Simulation summary

## Rh3ReAs4 (space group No. 6), +2% biaxial strain in the (001) plane
DFT-HSE06 results
density of states within about 0.2 eV of the Fermi energy: 0.388 states/eV per atom
E_strained − E_unstrained: 10.57 meV/atom
average in-plane stress (tensile positive): 5.439 GPa

## TaMnCu6 (space group P4/mmm)
rVV10 results
density of states within about 0.2 eV of the Fermi energy: 0.537 states/eV per atom
degree of spin polarisation around EF: -11.33 %
maximum site-projected spin moment: 3.388 Bohr magnetons
orbital magnetic moment of the most magnetic element: 0.004 Bohr magnetons